Computed values

We ran SCAN on a (110) film of Al1 Au2 (thickness ≈ 9 Å, Hf substituted for the outermost Al) and found that its E_vac − EF is 4.80 eV.